Simulation summary

1. Te(SiMe3)2 adsorbed on bare Cu(111), coverage 0.67 per nm², intact: rev-vdW-DF2 shortest Te-Cu bond length between adsorbate and surface 2.71 angstrom